Simulation summary

crystal; case; functional; energy difference ΔE with respect to the unstrained lattice [meV/atom]; mean normal membrane stress (tension positive) [N/m]
BiCl3; 2D sheet, +1.2% biaxial strain in its plane; PBEsol; 0.527; 0.211